Calculated properties

Calculations on fluorinated monoclinic ZrO<sub>2</sub>(001) at 7.5 bridging F per square nanometre, following adsorption of 0.9 HF per square nanometre (1.07 nm² cell) with r2SCAN+rVV10 (remark: from a provisional projection) yield a mean H-O ICOHP (added H bonded to 1 O) of -9.21 eV and a mean H-O bond order ICOBI (added H bonded to 1 O) of 0.77.
With r2SCAN+rVV10, we obtain for hydroxylated bixbyite Y2O3(111), with 3.1 bridging OH per nm², after adsorbing 3.1 HF per nm² (1.94 nm² cell) (remark: a rebuilt layer, which a real surface needn't reach; from a provisional projection) a mean H-O ICOHP (added H bonded to 1 O) of -9.37 eV and a mean H-O bond order ICOBI (added H bonded to 1 O) of 0.81.
Calculations on hydroxylated bixbyite In2O3(111), with 3.4 bridging OH per nm², after adsorbing 1.1 HCl per nm² (1.78 nm² cell) with r2SCAN+rVV10 (remark: a rebuilt layer, which a real surface needn't reach; from a provisional projection) yield a mean H-O ICOHP (added H bonded to 1 O) of -9.02 eV and a mean H-O bond order ICOBI (added H bonded to 1 O) of 0.75.
With r2SCAN+rVV10, we obtain for the restructured bare (010) surface of β-Ga<sub>2</sub>O<sub>3</sub> following adsorption of 7.3 molecules of HBr per square nanometer (1.37 nm² cell) (remark: a rebuilt layer, which a real surface needn't reach; from a provisional projection) a mean H-O ICOHP (added H bonded to 1 O) of -8.95 eV and a mean H-O bond order ICOBI (added H bonded to 1 O) of 0.74.